At the MACE-MPA-0 (machine-learned potential) level, Pb5STe4 (I4/mmm) (+2% biaxial strain in the (001) plane) shows a ΔE vs. the undeformed cell of 7.730 meV/atom and an average in-plane normal stress (+ tensile, − compressive) of 1.734 GPa.
According to SevenNet-0 (machine-learned potential), TiNbSrBaO6 (P4mm, #99) ((001)-plane biaxial strain: +2.4%) has a ΔE vs. the undeformed cell of 13.83 meV/atom and an average in-plane normal stress (+ tensile, − compressive) of 6.674 GPa.
According to PET-OMat-S+D3(BJ) (machine-learned potential), W4S3Se5 (Cm) (+1.5% uniaxial strain along [010]) has a ΔE vs. the undeformed cell of 2.506 meV/atom and an applied uniaxial stress (σ > 0 for tension) of 2.764 GPa.
According to PET-MAD-S 1.6 (machine-learned potential), SiGe (Pmma, #51) ((100) plane strained biaxially by +2.4%, remaining dimensions unchanged) has a ΔE vs. the undeformed cell of 13.61 meV/atom and an average in-plane normal stress (+ tensile, − compressive) of 4.046 GPa.
At the PET-OMat-S (machine-learned potential) level, WTiO5 (Amm2, #38) ([001] axis strained uniaxially by +3%) shows a ΔE vs. the undeformed cell of 8.034 meV/atom and an applied uniaxial stress (σ > 0 for tension) of 6.233 GPa.
At the MACE-MPA-0 (machine-learned potential) level, C14 Laves phase Fe2Ti ((11-20) plane strained biaxially by +2%, remaining dimensions unchanged) shows a ΔE vs. the undeformed cell of 11.00 meV/atom and an average in-plane normal stress (+ tensile, − compressive) of 6.760 GPa.
According to PET-OMAD-S (machine-learned potential), RhRu (C2, #5) ((010)-plane biaxial strain: +0.5%) has a ΔE vs. the undeformed cell of 1.271 meV/atom and an average in-plane normal stress (+ tensile, − compressive) of 3.026 GPa.
According to rev-vdW-DF2, α-tin(II) selenide (Pnma, #62) ([010] axis strained uniaxially by +0.75%) has a ΔE vs. the undeformed cell of 0.156 meV/atom and an applied uniaxial stress (σ > 0 for tension) of 0.345 GPa.